Crystal  Symmetry  Case  Functional  Bond length d of the most stretched Si–Si pair at a shear strain of 38.5% [angstrom]  Bond length d of the most stretched Si–Si pair at a shear strain of 42% [angstrom]  Bond length d of the most stretched Si–Si pair at a shear strain of 45.5% [angstrom]  Bond length d of the most stretched Si–Si pair at a shear strain of 49% [angstrom]  Bond length d of the most stretched Si–Si pair at a shear strain of 52.5% [angstrom]
Si  Fd-3m  periodically ordered alloy containing 1 As_Si per 8 Si lattice sites, P-43m Si7As cell, zero net charge, (111)[11-2] shear deformation with all other strains free to relax  DFT-r2SCAN  2.436  2.449  2.456  2.463  2.520